Crystal, Space group, Functional, Result
C16H12I2MnN8, C2/c, r2SCAN+rVV10, magnetic moment on the manganese atom 4.23 μB
Rb5N2I4, P2/m, r2SCAN+rVV10, magnetic moment on the nitrogen atom 0.15 μB